Task: estimate the PBE0-D3(BJ) on r²SCAN+rVV10 geometries result for one triplet O2 molecule in Hf2Si2O5N2 with an amorphous structure (at one cell's bottleneck, in a ring of 2 Hf, 4 Si, 2 N and 4 O atoms, centred 1.84 Å from the nearest atom of the undisturbed glass, closest contact O to O 2.32 Å) (remark: not checked against measurements; a learned potential made the glass; the search can miss sites where the gas takes an electron or reacts; for the intact gas, which may also react with the glass).
Answer: ETS − E_gas for permeation (TS: highest point of the easiest path through the glass, gas: free-gas reference state) 2.70 eV

Task: estimate the rev-vdW-DF2 on r²SCAN+rVV10 geometries result for one He atom in LaAlO3 with an amorphous structure (at one cell's bottleneck, in a ring of 2 Al, 2 La and 4 O atoms, centred 1.79 Å from the nearest atom of the undisturbed glass, closest contact He to O 2.08 Å) (remark: not checked against measurements; a learned potential made the glass).
Answer: ETS − E_gas for permeation (TS: highest point of the easiest path through the glass, gas: free-gas reference state) 1.07 eV and bottleneck energy of the easiest diffusion path through the glass, relative to the most stable site 0.92 eV

Task: estimate the r²SCAN on r²SCAN+rVV10 geometries result for one NH3 molecule in GeS2 with an amorphous structure (bottleneck geometry for a single cell: centre to nearest atom of the empty glass 2.59 Å, shortest guest–glass separation H···S 2.41 Å) (remark: not checked against measurements; a learned potential made the glass; one of the path's saddles is unconfirmed, so the barrier may be too low; a lower path may be missing).
Answer: ETS − E_gas for permeation (TS: highest point of the easiest path through the glass, gas: free-gas reference state) 0.29 eV and bottleneck energy of the easiest diffusion path through the glass, relative to the most stable site 1.00 eV

Q: What does r²SCAN on r²SCAN+rVV10 geometries give for one Kr atom in amorphous La2Si2O7 (at one cell's bottleneck, centred 1.67 Å from the nearest atom of the undisturbed glass, closest contact Kr to O 2.85 Å) (remark: not checked against measurements; a learned potential made the glass; bonds of the glass change; a lower path may be missing; the top is approximate, as no saddle converged)?
A: The ETS − E_gas for permeation (TS: highest point of the easiest path through the glass, gas: free-gas reference state) is 3.55 eV and the bottleneck energy of the easiest diffusion path through the glass, relative to the most stable site is 2.09 eV.

Task: estimate the r²SCAN+rVV10 result for one Ne atom in ZrSiO4 with an amorphous structure (remark: not checked against measurements; a learned potential made the glass).
Answer: activation energy for permeation, from the gas phase to the top of the easiest path through the glass (median of 5 cells) 1.19 eV, ZPE-corrected permeation barrier (highest point on the lowest-barrier path through the glass, relative to the free gas, median of 5 cells) 1.22 eV, median of ETS − E_min for diffusion over 5 cells (TS: highest point of the easiest path through the glass, min: lowest-energy site) 1.28 eV and E_diff incl. ZPE (top of easiest path through the glass vs. lowest site, median of 5 cells) 1.30 eV

Q: What does r²SCAN+rVV10 give for one triplet O2 molecule in GeSe2 with an amorphous structure (bottleneck geometry for a single cell: centre to nearest atom of the empty glass 2.47 Å, shortest guest–glass separation O···Se 3.01 Å) (remark: not checked against measurements; a learned potential made the glass; the search can miss sites where the gas takes an electron or reacts; the top is approximate, as no saddle converged)?
A: The ETS − E_gas for permeation (TS: highest point of the easiest path through the glass, gas: free-gas reference state) is 0.40 eV, the bottleneck energy of the easiest diffusion path through the glass, relative to the most stable site is 0.66 eV and the ΔZPE (permeation barrier) is 0.02 eV.

Q: What does r²SCAN+rVV10 give for one He atom in SnO2 with an amorphous structure (remark: not checked against measurements; a learned potential made the glass)?
A: The activation energy for permeation, from the gas phase to the top of the easiest path through the glass (median of 5 cells) is 1.67 eV, the ZPE-corrected permeation barrier (highest point on the lowest-barrier path through the glass, relative to the free gas, median of 5 cells) is 1.75 eV, the median of ETS − E_min for diffusion over 5 cells (TS: highest point of the easiest path through the glass, min: lowest-energy site) is 1.38 eV and the E_diff incl. ZPE (top of easiest path through the glass vs. lowest site, median of 5 cells) is 1.41 eV.

Q: What does PBE0-D3(BJ) on r²SCAN+rVV10 geometries give for one CH4 molecule in hydrogenated a-Si containing 10 atomic percent hydrogen (represented by H12Si108) (at one cell's bottleneck, in a ring of 10 Si atoms, centred 2.05 Å from the nearest atom of the undisturbed glass, closest contact H to Si 1.78 Å) (remark: not checked against measurements; a learned potential made the glass; bonds of the glass change; a lower path may be missing)?
A: The ETS − E_gas for permeation (TS: highest point of the easiest path through the glass, gas: free-gas reference state) is 4.81 eV and the bottleneck energy of the easiest diffusion path through the glass, relative to the most stable site is 5.06 eV.